Calculated properties

At the LDA on r2SCAN+rVV10 geometries level, a freestanding HfO2 membrane with (-111) faces and 5 cation layers, derived from the monoclinic P21/c polymorph (biaxial strain ε = -3%, bare surfaces) (remark: not checked against measurements) shows a surface energy (mean of both faces, relative to the equally strained crystal) of 1.3 J/m2, an energy relative to the bulk monoclinic (P21/c) phase without strain of 384.5 meV per cation, an energy of the equally strained crystal that it was cut from relative to the bulk monoclinic (P21/c) phase without strain of 47.2 meV per cation and a magnitude of the difference between its faces' vacuum levels of 0.00 eV.
According to r2SCAN on r2SCAN+rVV10 geometries, a free-standing (001) slab of polar orthorhombic (Pca21) Hf0.5Zr0.5O2 with 6 cation layers (polar axis c, Hf and Zr in alternate planes, in-plane lattice relaxed, with areas as cut, with 1 × (OH⁻ added on the positive face and H⁺ added on the negative face) per 26 Å² cell) (remark: not checked against measurements) has a surface energy (mean of both faces, relative to the crystal and free H2O at 0 K) of 1.2 J/m2, an energy relative to the bulk monoclinic (P21/c) phase and free H2O at 0 K of 396.4 meV per cation and an energy of the crystal that it was cut from relative to the bulk monoclinic (P21/c) phase of 55.3 meV per cation.
At the one-shot HSE06 on r2SCAN+rVV10 orbitals and geometries level, a t-ZrO2 (112) slab in vacuum (P42/nmc, 8 cation layers) (orientation given for a 3.6 × 3.6 × 5.2 Å bulk cell, each surface carrying 3 adsorbed HCl per 37 Å²) (remark: not checked against measurements; it may have no barrier to the lower form; only metastable) shows a surface energy (mean of both faces, relative to the crystal and free HCl at 0 K) of -0.3 J/m2, an energy relative to the bulk monoclinic (P21/c) phase and free HCl at 0 K of 5.7 meV per cation and an energy change from the bare film (per HCl taken up, negative if favorable) of -1.478 eV.